Mo thermal ALD on Mo(110) (precursor: Mo(C6H5C2H5)2, reactant: H$_2$O$_2$), doses: 10 Pa for 2 s then 100 Pa for 10 s, with 5 s purges, PhEt: ethylbenzene by a mean-field microkinetic model on rev-vdW-DF2 (worse than guessing on published processes) (remark: this model missed its lab check; the model has no sink for the precursor's carbon, so any that stays limits growth; saturation is unsure, as dense layers rebuild the surface; self-limited growth) -> net Mo loading per cycle at T = 400 °C 1.1 atoms/nm²